First-principles data

LaPd5/InGaP2(001) stack | r²SCAN with HSE06 band edges (remark: this method failed its lab check) | Schottky barrier Φ_n: 0.90 eV | Schottky barrier Φ_p: 0.84 eV
P63/mmc Ru(10-10) on R-3m CuFeO2(11-20) | r²SCAN+rVV10 with HSE06 band edges (remark: this method failed a lab check: a barrier's change between two metals on one substrate) | Schottky barrier Φ_n: 0.68 eV | Schottky barrier Φ_p: 1.04 eV
NiAs on AlP(001) | r²SCAN with HSE06 band edges (remark: this method failed a lab check: a barrier's change between two contacts on one III–V crystal; this method failed a lab check: a barrier's change between two nitrides or other such compounds on Si or Ge) | Schottky barrier Φ_n: 0.83 eV | Schottky barrier Φ_p: 1.43 eV
Nb3Ir/In2AsP(001) stack | r²SCAN with HSE06 band edges (remark: this method failed its lab check) | Schottky barrier Φ_n: 0.00 eV | Schottky barrier Φ_p: 0.75 eV
a-Al2Si2O7/MoSe2 monolayer interface | r²SCAN with hybrid band edges (remark: a learned potential made the glass; this method failed its lab check) | electron barrier height: 2.171 eV | hole barrier height: 4.585 eV
YNi2(100)/Sr3SiO5(100) contact | r²SCAN+rVV10 with HSE06 band edges (remark: this method failed a lab check: a barrier's change between two metals on one substrate) | Schottky barrier Φ_n: 1.41 eV | Schottky barrier Φ_p: 4.20 eV
type-A NiSi2(111)/Si(111) interface with Ge substituted for Si, 1.95×10¹⁴ atoms/cm² | r²SCAN (remark: an idealized interface; this method failed its lab check) | Φ_Bn: 0.52 eV | Schottky barrier height for holes: 0.26 eV
ScSi on Si(001), with segregated Sn | r²SCAN with HSE06 band edges (remark: this method failed its lab check) | Schottky barrier Φ_n: 0.27 eV | Schottky barrier Φ_p: 0.85 eV
NbB2/GaN(10-10) stack | r²SCAN with HSE06 band edges (remark: this method failed its lab check) | Schottky barrier Φ_n: 0.72 eV | Schottky barrier Φ_p: 2.43 eV
Pm-3n V3Sb(100) on P21 HfZrO4(001) [ferroelectric hafnia (100)] | r²SCAN+rVV10 with HSE06 band edges (remark: this method failed a lab check: a barrier's change between two metals on one substrate) | Schottky barrier Φ_n: 1.68 eV | Schottky barrier Φ_p: 4.04 eV
interface between Au(111) and baddeleyite-structured HfO2(001) | r²SCAN+rVV10 with HSE06 band edges | Schottky barrier Φ_n: 2.20 eV; vs experiment: Au on HfO2: Schottky barrier for electrons 3.7 eV (ALD film on (100) Si, internal photoemission)
MnPd(001)/Ar(100) contact | r²SCAN+rVV10 with HSE06 band edges (remark: this method failed a lab check: a barrier's change between two metals on one substrate) | Schottky barrier Φ_n: 3.72 eV | Schottky barrier Φ_p: 6.69 eV
TaMoN/Ge(111) stack | r²SCAN with HSE06 band edges (remark: this method failed its lab check) | Schottky barrier Φ_n: 0.70 eV | Schottky barrier Φ_p: -0.05 eV
RuO2/6H-SiC(0001) stack | r²SCAN with HSE06 band edges (remark: this method failed its lab check) | Schottky barrier Φ_n: 1.95 eV | Schottky barrier Φ_p: 0.96 eV
a-ScYO3/GaAs interface | r²SCAN with hybrid band edges (remark: a learned potential made the glass; this method failed its lab check) | electron barrier height: 1.912 eV | hole barrier height: 2.736 eV
LaCuO3(01-12)/As2Te3(001) contact | r²SCAN+rVV10 with HSE06 band edges (remark: this method failed a lab check: a barrier's change between two metals on one substrate) | Schottky barrier Φ_n: 0.55 eV | Schottky barrier Φ_p: 0.11 eV
LaRh(010)/ZrCoBi(100) contact | r²SCAN+rVV10 with HSE06 band edges (remark: this method failed a lab check: a barrier's change between two metals on one substrate) | Schottky barrier Φ_n: 0.35 eV | Schottky barrier Φ_p: 0.94 eV
PtSn2/3C-SiC(100) stack | r²SCAN with HSE06 band edges (remark: this method failed its lab check) | Schottky barrier Φ_n: 0.46 eV | Schottky barrier Φ_p: 1.76 eV
ZrSiSe/SnO monolayer | r²SCAN+rVV10 with HSE06 band edges (remark: this method failed a lab check: a barrier's change between two contacts, against spectra) | Schottky barrier Φ_n: 2.26 eV | Schottky barrier Φ_p: 1.729 eV
interface between Pd(111) and MgSiN2(010) | r²SCAN+rVV10 with HSE06 band edges | Schottky barrier Φ_n: 3.37 eV
graphite/antimonene monolayer | r²SCAN+rVV10 with HSE06 band edges (remark: this method failed a lab check: a barrier's change between two contacts, against spectra) | Schottky barrier Φ_n: 1.197 eV | Schottky barrier Φ_p: 0.272 eV
CaAl2/6H-SiC(000-1) stack | r²SCAN with HSE06 band edges (remark: this method failed its lab check) | Schottky barrier Φ_n: 1.25 eV | Schottky barrier Φ_p: 1.66 eV
Th(111)/WS2(0001) contact | r²SCAN+rVV10 with HSE06 band edges (remark: this method failed a lab check: a barrier's change between two metals on one substrate) | Schottky barrier Φ_n: 0.55 eV | Schottky barrier Φ_p: 0.96 eV
Au(111) on LaAlO3(11−20) (rhombohedral perovskite structure) | r²SCAN+rVV10 with HSE06 band edges | Schottky barrier Φ_n: 2.12 eV
NbGa3(001)/MgGeAs2(001) contact | r²SCAN+rVV10 with HSE06 band edges (remark: this method failed a lab check: a barrier's change between two metals on one substrate) | Schottky barrier Φ_n: 1.07 eV | Schottky barrier Φ_p: 0.44 eV
TiSi2(001) (Fddd)/cubic HfO2(111) contact | r²SCAN+rVV10 with HSE06 band edges (remark: this method failed a lab check: a barrier's change between two metals on one substrate) | Schottky barrier Φ_n: 1.54 eV | Schottky barrier Φ_p: 3.89 eV
Re on AlP(110) | r²SCAN with HSE06 band edges (remark: this method failed a lab check: a barrier's change between two contacts on one III–V crystal; this method failed a lab check: a barrier's change between two nitrides or other such compounds on Si or Ge) | Schottky barrier Φ_n: 0.52 eV | Schottky barrier Φ_p: 1.73 eV
ThN(110)/BaB2O4(11-20) contact | r²SCAN+rVV10 with HSE06 band edges (remark: this method failed a lab check: a barrier's change between two metals on one substrate) | Schottky barrier Φ_n: 1.13 eV | Schottky barrier Φ_p: 5.60 eV
ZrNi3 on AlGaSb2(001) | r²SCAN with HSE06 band edges (remark: this method failed its lab check) | Schottky barrier Φ_n: 0.36 eV | Schottky barrier Φ_p: 0.49 eV
ScGe2(021)/MgI2(01-11) contact | r²SCAN+rVV10 with HSE06 band edges (remark: this method failed a lab check: a barrier's change between two metals on one substrate) | Schottky barrier Φ_n: 2.34 eV | Schottky barrier Φ_p: 1.80 eV
interface between Cu3Au(111) and Ca-ended CaZrO3(010) | r²SCAN+rVV10 with HSE06 band edges | Schottky barrier Φ_n: 2.22 eV
Bi(0001)/WSSe monolayer (Se side down) | r²SCAN+rVV10 with HSE06 band edges (remark: this method failed a lab check: a barrier's change between two contacts, against spectra) | Schottky barrier Φ_n: 0.549 eV | Schottky barrier Φ_p: 1.381 eV